Compound & Symmetry & System & Theory & Result & expt. \\
\hline
CdZnTe2 & I-42d & - & r²SCAN+rVV10 with independent particles and HSE06's gap, where absorption reaches 1 per μm & photon energy at which absorption reaches 1 per μm 1.93 eV & - \\
Mo$_{2}$MnB$_{2}$ & P4/mbm & - & r2SCAN & volume 10.7 Å³/atom & - \\
Ti$_{4}$TaS$_{5}$ & P$\bar{6}$m2 & - & anisotropic Eliashberg theory in r²SCAN & superconducting temperature by anisotropic Eliashberg theory in r2SCAN 0.0 K & - \\
AgHCl$_{2}$ & R3m & - & r²SCAN+rVV10 & net moment 0.00 μB/atom & - \\
RhCuAl2 & Fm-3m & (211) surface & r2SCAN & work function 4.49 eV & - \\
CaGa$_{2}$O$_{4}$(110) slab & P2$_{1}$/c & - & r2SCAN & surface energy 1.18 J/m2 & - \\
CaRh$_{2}$Si$_{2}$(105) slab & I4/mmm & - & PBEsol & work function 3.47 eV & - \\
PbSnS3 & Pnma & (102) surface & r²SCAN+rVV10 & surface energy 0.41 J/m2 & - \\
RbAgAu$_{4}$ & Cmmm & - & r2SCAN & energy of formation -0.20 eV/atom & - \\
WO$_{2}$ & Fm$\bar{3}$m & - & r²SCAN+U & density 11.78 g/cm³; energy above competing phases -51 meV/atom & WO2 (δ, P21/c): density = 10.82 g/cm³ (theoretical (X-ray) density) \\
Zr$_{4}$Mo & P$\bar{1}$ & - & r2SCAN & shear modulus 32 GPa; Young's modulus 86 GPa & - \\
D4 AgSbTe$_{2}$(100) slab & - & - & r2SCAN & surface energy 0.28 J/m2 & - \\
K$_{2}$Cu$_{2}$(SeO$_{3}$)$_{3}$ & C2/m & - & r²SCAN+U & energy of formation -1.20 eV/atom & - \\
PtTe$_{2}$ & P$\bar{3}$m1 & - & rev-vdW-DF2 & net moment 0.00 μB/atom & - \\
ordered Li$_{3}$HfZr$_{2.5}$Ti$_{0.5}$Ni$_{4}$In$_{3}$Pb & Cm & temperature: 300, bands: hse06, carriers: electrons, doping: 19 & AMSET without the carriers' screening of phonons (r²SCAN's bands fitted to HSE06's, with spin-orbit coupling) & Seebeck coefficient with 10¹⁹ electrons per cm³ at 300 K by AMSET -387 μV/K; peak power factor with electrons at 300 K by AMSET 50.2 μW/(cm K²); peak power factor with electrons at 300 K by AMSET along the best axis 58.8 μW/(cm K²); ratio of the best axis's peak power factor with electrons at 300 K by AMSET to the worst axis's at that doping 1.4; peak figure of merit with electrons at 300 K for an assumed lattice 0.92 & - \\
Ba(IO$_{3}$)$_{2}$ & Cc & - & DD-r²SCANH with spin-orbit coupling & theoretical band gap 5.97 eV & - \\